Computed values

HSE06+D3 predicts that CTe₁₄ [R-3m] has a calculated smallest direct gap of 1.440 eV, a hole mass (harmonic mean over directions) of 0.970 m_e and a median energy of the optical transitions of 3.402 eV.